Formula & Space group & System & Method & Remark & Result \\
\hline
cubic cobalt aluminide & Pm-3m, #221 & suspended 1.74 nm diameter [110]-oriented nanowire, 84 atoms/cell, cell formula Al42Co42 & RPBE on rescaled PBEsol geometries & - & largest atomic magnetic moment 1.43 μB; lowest atomic magnetic moment (negative if opposed to the largest) -1.33 μB; net sum of the atomic magnetic moments (per 84-atom cell) 6.57 μB \\
monoclinic HfO2 & P21/c & Lu on Hf's site next to Ti on Hf's site, charge +2, spin 3/2, about C1 symmetry, nucleus: Ti with 7 O at 1.83 to 2.21 Å, part of the defect, 2.12 Å from the atom with the most spin & r2SCAN on HSE06 geometries & transition-metal guests' couplings missed their lab check; much of the isotropic part may be the PAW potential's error; the orbital term is left out, and may be large; in a test radical the isotropic part was over 25% off the all-electron value & isotropic ⁴⁷Ti hyperfine coupling a 3.03 MHz \\
amorphous oxide of In and Ga in the atomic ratio 2:1 & - & O atom (bonded to 2 In and 1 Ga; to 2 In and 2 Ga without the defect; 3.94 Å from the defect) at an O vacancy with one H 4.3 Å away (charge -1; as H on metal; the missing O was bonded to 2 In and 1 Ga; the metals nearest to the vacant site are In at 1.8 Å, In at 2.0 Å, In at 2.2 Å, In at 2.3 Å and In at 3.8 Å) & r2SCAN meta-GGA & such values missed their lab check; a learned potential made the glass; it may ionize in a larger cell; metals trap two of the electrons, and in HSE06 such forms are almost never as stable as charge +1 & quadrupole coupling C_Q of ¹⁷O 2.78 MHz; field-gradient asymmetry η 0.85 \\
amorphous oxide of In and Zn in the atomic ratio 5:1 & - & O atom (neighbours Zn at 2.02 Å (which has 5 O), In at 2.14 Å (6 O), In at 2.24 Å (5 O), In at 2.29 Å (5 O)), undefected host, quenched structure no. 4, broadening width 1 eV, energies corrected to reproduce the experimental peak in ZnO & r2SCAN with half a core hole & not checked against measurements; a learned potential made the glass & peak cross-section of the O K-edge absorption (1st of 3 peaks) 1.32 Mb; peak cross-section of the O K-edge absorption (2nd of 3 peaks) 0.77 Mb; peak cross-section of the O K-edge absorption (3rd of 3 peaks) 0.54 Mb \\
low-density non-crystalline InGaZnO4 (mass density 5.53 g/cm³) & - & O atom (bonded to 2 Ga and 1 Zn; 3.31 Å from the defect) at two interstitial H from a split H2 (charge 0; as one H on metal and a hydroxyl; the metals nearest to either H are Zn at 1.7 Å, Zn at 1.7 Å, Zn at 2.3 Å, Ga at 2.4 Å and Ga at 2.6 Å) & HSE06 on r2SCAN geometries & such values missed their lab check; a learned potential made the glass & quadrupole coupling C_Q of ¹⁷O 5.74 MHz \\
bilayer of GaSe-type Ga2SSe (S-Ga-Ga-Se from the bottom) on HfS2 sliding from AbC AccA to AbC BaaB stacking & - & site order bottom to top, uppercase = anion, coherently strained layers & HSE06-D3(BJ) on r2SCAN+rVV10 geometries & not checked against measurements & change in the electrostatic potential step (vacuum above minus below) -24.1 mV; switchable 2D polarization (half the magnitude of the change in the vertical dipole per area) 0.107 pC/m \\
α-cristobalite SiO2(101) with 2.4 OSiMe3 and 2.4 OH per nm² & - & one impact of a neutral 25 eV Ar atom, incident along the normal, aimed at a point 0.1 Å from the highest Si atom, on a line that passes 0.87 Å from H 2.2 Å above the top and 1.28 Å from C 1.2 Å above the top, slab at 0 K, at the moment of the greatest force on the projectile & r2SCAN molecular dynamics & the total energy wasn't well conserved; one trajectory, not a mean & kinetic energy of the projectile 3.82 eV \\
Si-rich a-SiN:H with 13 at.% H (Si52N56H16 model) & - & reaction Si-Si + NH3 → Si-NH2 + H-Si of one molecule with one Si-Si bond, attack on one representative Si center with 1 H, 2 N and 1 Si neighbors, breaking its 2.36 Å bond to Si with 3 N and 1 Si neighbors at 104°, 107° and 116° to that bond & PBE0-D3(BJ) on r2SCAN+rVV10 geometries & the glass is a bond-switching model & computed gap of the cell at Γ (before the molecule comes) 4.08 eV; computed gap of the cell at Γ (with the molecule beside it, before it reacts) 4.02 eV; computed gap of the cell at Γ (at the transition state) 3.51 eV; computed gap of the cell at Γ (in the product) 4.06 eV \\
SiH3CH3 adsorbed on (112)-oriented, Si-terminated tetragonal MoSi2 after predeposition of 16.9 Si atoms per nm² & - & 1.24 nm² of surface per periodic cell & rev-vdW-DF2 & the surface itself rearranges; the layer rearranges into a lower form than its reference; the layer has a lower arrangement that the search missed & net Bader charge on the adsorbate -0.04 e; work function change on adsorption -0.06 eV; highest harmonic wavenumber of the adsorbate 3023 cm-1 \\
theta-alumina & - & pair made of the Al vacancy and a N-for-O substitution (V(Al)–N(O)), charge -2, spin 1, on the Al site with 4 O at a mean 1.77 Å and the O site with 3 Al at a mean 1.83 Å, about Cs symmetry, nucleus: Al with 4 O at 1.75 to 1.81 Å, 4.05 Å from the atom with the most spin & r2SCAN on HSE06 geometries & - & quadrupole coupling eQVzz/h of ²⁷Al 5.78 MHz; net spin on the atom (in its Voronoi cell) 0.005 electrons \\
O at a subsurface interstitial site of the Ni/Si-terminated NiSi(010) surface & - & axes b < a < c, 1.7 O atoms/nm², most stable site up to 2.15 Å deep & RPBE on rescaled rev-vdW-DF2 geometries & the same calculation in rev-vdW-DF2 missed its lab check on pure metals & absorption energy (O taken from gaseous H2O minus H2, negative if exothermic) 2.14 eV; energy relative to O on the surface 2.97 eV \\
cubic boron arsenide & F-43m, #216 & H at an interstitial site (H(i)), charge -1, C3v symmetry, local vibrational mode: the 3rd highest of 4, mostly of atoms other than the defect's H, 2-fold degenerate & r2SCAN meta-GGA & may lie within the host's longitudinal optical band & harmonic wavenumber 745 cm-1; harmonic wavenumber (64-site cell, one k-point) 734 cm-1 \\
amorphous Ga-Zn oxide (Ga:Zn = 1:1) & - & O atom (neighbours Ga at 1.86 Å (which has 4 O), Ga at 1.89 Å (4 O), Zn at 1.97 Å (4 O)), defect-free, quenched sample 8, 1 eV broadening, energy scale calibrated to ZnO's measured peak & r2SCAN with half a core hole & not checked against measurements; a learned potential made the glass & peak cross-section of the O K-edge absorption (1st of 2 peaks) 1.44 Mb; peak cross-section of the O K-edge absorption (2nd of 2 peaks) 0.46 Mb \\
O3 on bare Ge(111)-(2×2) featuring adatoms and rest atoms & - & 0.60 intact molecules per nm² & r2SCAN+rVV10 & this method missed its lab check; at best metastable, as a reacted form is lower in r2SCAN+rVV10; a bond of the surface opens & adsorption energy (negative if bound) -2.92 eV \\
bare Ag(111) surface & - & ordered monolayer of the carboxylic acid C12H24O3 (R-COOH → RCOO* + ½ H2, R = 11-hydroxyundecyl), 3.97 molecules/nm², 2 per cell & rev-vdW-DF2 & this kind of calculation missed its lab check; such tilts were far too large & mean tilt of the tails from the surface normal 50 degrees \\
reaction CH3OH* → CH3* + OH* on Ru(10-15) precovered with 1.2 dmpd per nm² & - & 1.69 nm² cell, dmpd: 2,4-dimethylpentadienyl & rev-vdW-DF2 & - & C-O distance in the transition state (breaking bond) 2.08 Å; magnitude of the transition state's imaginary frequency (rigid slab) 518 cm-1; net Bader charge on the adsorbate in the transition state -0.29 e; zero-point correction to the forward barrier -0.15 eV \\
reaction MoCp(CO)2* → Mo(CO)2* + (Cp)* on Mo(110) precovered with 11.4 O per nm² & - & 1.75 nm² of surface per periodic cell & rev-vdW-DF2 & the layer has a lower arrangement that the search missed; the barrier may be far too high, as the path may not begin at the reactant's lowest pose; the surface itself rearranges; the layer rearranges into a higher form than its reference, and a lower one may exist; the saddle is mainly another motion than the bond's breaking & Mo-C distance in the transition state (breaking bond) 3.19 Å; magnitude of the transition state's imaginary frequency (rigid slab) 58 cm-1; net Bader charge on the adsorbate in the transition state 0.21 e; zero-point correction to the forward barrier -0.02 eV \\
polar Pca2₁ HfO2 with anion-site C at 1.56% and charge-compensating O vacancies at 1.56% of the O sites & - & zero stress, Hf32CO62 supercell, homogeneous switching with the polar and spacer layers exchanging roles & r2SCAN+rVV10 & another path to the same state is lower & volume per cation site (at the transition state) 35.26 Å³; computed band gap (at the transition state) 2.7 eV \\
aqueous [Co(SO4)(OH)(H2O)4] & - & octahedral, singlet, ligand bound by 1 sulfuryl O; ligand, in any protonation state: sulfate & B3LYP-D4/C-PCM with no outer waters & - & highest harmonic wavenumber 3780 cm-1 \\
gaseous V(NtBu)Br3 & - & name: tribromo(tert-butylimido)vanadium & G0W0@ωB97X-D3(BJ)//ωB97X-D3(BJ) & not checked against measurements & binding energy of occupied level 13 (counted from the highest, with levels of like energy grouped) 16.3 eV; binding energy of occupied level 14 (counted from the highest, with levels of like energy grouped) 18.5 eV; binding energy of occupied level 15 (counted from the highest, with levels of like energy grouped) 23.1 eV; binding energy of occupied level 16 (counted from the highest, with levels of like energy grouped) 23.7 eV; binding energy of occupied level 17 (counted from the highest, with levels of like energy grouped) 23.7 eV; binding energy of occupied level 18 (counted from the highest, with levels of like energy grouped) 27.8 eV \\
otherwise pristine GaP(110) surface & - & reaction AsH2* → AsH* + H* (decomposition of an adsorbed fragment; the group's H moves to a surface P atom that is three or more bonds from its site, and its As atom bonds to a surface P atom that is three or more bonds from its site) at two bonded surface atoms (Ga-AsH2 and P-H), calculated in a cell of 1.25 square nanometers & r2SCAN+rVV10 & - & change in the cell's outward dipole (with the products adsorbed, from the surface before the step) -0.02 e Å \\
amorphous AlN with one added Ge atom & - & defect charge 0, energetically preferred site of each cell, arithmetic mean over cells & r2SCAN meta-GGA & not checked against measurements; a learned potential made the glass & solution energy (against bulk Ge) 2.24 eV; solution energy (against a free Ge atom) -1.63 eV \\
gas-phase dissociative electron attachment e⁻ + Ti(OMe)4(NHMe2) → Ti(OMe)3(NHMe2)⁻ + OCH3 & - & - & r2SCAN-D4//ωB97X-D3(BJ) & not checked against measurements; a ground state's spin is unsure & thermochemical threshold energy at 0 K 4.31 eV \\
Ru(GeCl3)2(CO)4(cr) & - & molecular solid, space group: P21/c, formula units per primitive cell: 2 & r2SCAN+rVV10//rev-vdW-DF2 & the same calculation in rev-vdW-DF2 missed its lab check on differences between like compounds; melting and decomposition are ignored; a very soft mode may overstate the entropy and pressure & log10 of the vapor pressure in Pa (25 °C) -2.9; log10 of the vapor pressure in Pa (50 °C) -1.3; log10 of the vapor pressure in Pa (100 °C) 1.3; log10 of the vapor pressure in Pa (150 °C) 3.2; sublimation temperature at a vapor pressure of 1 Torr 394 K \\
hexagonal silicon carbide & P6_3mc, #186 & 6H polytype, [2-1-10] uniaxial tension, all other stress components zero & r2SCAN meta-GGA & not checked against measurements & engineering tensile strain at the peak stress 30 % \\
H interstitial near the GeO2–Ge(111) interface & - & 1.5 Å into the amorphous GeO2 from interface 1, bonded to 1 O at charge +1, bonded to 1 O at charge -1, Fermi level at the VBM of Ge, against H2 molecules & HISS & one site in one model; not checked against measurements & formation energy (charge +1) -0.38 eV \\
a-In–Ga–Zn–O with cation ratio In:Ga:Zn = 3:2:1 & - & O atom (bonded to 3 In and 1 Ga; 3.30 Å from the defect) at an O vacancy with two H 2.1 and 4.1 Å away (charge +2; as one H on metal and a hydroxyl; the missing O was bonded to 1 In and 2 Ga; the metals nearest to the vacant site are Ga at 2.4 Å, In at 2.5 Å, Ga at 2.6 Å, In at 3.2 Å and In at 3.3 Å) & LAK on r2SCAN geometries & such values missed their lab check; a learned potential made the glass & quadrupole coupling C_Q of ¹⁷O -2.34 MHz \\
bare Cu(111) & - & band of the symmetric Mo-Cl stretch of Cl bonded to Cu and Mo (one mode per cell) at the reacting site after the step MoOCl4 → MoOCl3* + Cl*, 0.9 nm² cell & rev-vdW-DF2 & such values missed their lab check in r2SCAN+rVV10; the product may have lower forms & harmonic wavenumber 306 cm-1 \\
a-In–Ga–Zn–O with cation ratio In:Ga:Zn = 2:1:3 & - & In atom (neighbours O at 2.01, 2.09, 2.09 and 2.11 Å; nearest metal In at 3.11 Å; 2.25 Å from the defect) at an O vacancy (charge +2; the missing O was bonded to 2 In and 2 Zn; nearest metals Zn at 2.1 Å, In at 2.3 Å, In at 2.3 Å, Zn at 2.4 Å and Zn at 3.5 Å) & r2SCAN meta-GGA & not checked against measurements; a learned potential made the glass; without the cell's charged background, about 0.2 eV higher per unit of positive charge; with the core hole its sign may differ & initial-state In 1s binding-energy shift (relative to its element's mean in the defect-free film) 0.60 eV; initial-state In 1s binding-energy shift (relative to the same atom without the defect) 0.69 eV \\
cubic iron monoaluminide & Pm-3m, #221 & under uniaxial tension along [100], all other stress components relaxed & r2SCAN meta-GGA & a lower, probably false magnetic state was set aside; run without spin, though a magnetic state lies lower at the highest stress & transverse strain (along [010], at 1% tensile strain) -0.3 %; transverse strain (along [010], at 2.5% tensile strain) -0.8 %; transverse strain (along [010], at 5% tensile strain) -1.6 % \\
a-In–Ga–Zn–O with cation ratio In:Ga:Zn = 5:1:3 & - & metal atom (of those within 4 Å) whose 1s level changes most at interstitial H (charge +1) & r2SCAN ΔSCF & not checked against measurements; a learned potential made the glass; some sites aren't minima in HSE06; some sites include a lasting rearrangement of the glass & scatter (1σ) of the core-level In 3d binding-energy shift (over 14 sites where that is In) 0.23 eV; scatter (1σ) of the core-level Zn 2p binding-energy shift (over 8 sites where that is Zn) 0.15 eV \\
tetragonal ordered Mg0.5Zn0.5Se & P-4m2, #115 & Sc-for-Mg substitution (Sc(Mg)), ordered alloy, chemical potentials referenced to the elemental phases & HSE06 hybrid DFT & a lower state may be missing; a hybrid suits this metal reservoir poorly; not checked against measurements & formation energy with Fermi level in mid gap -0.85 eV; most stable charge with Fermi level in mid gap 1 e; formation energy with Fermi level at valence band top (charge +1) -2.32 eV \\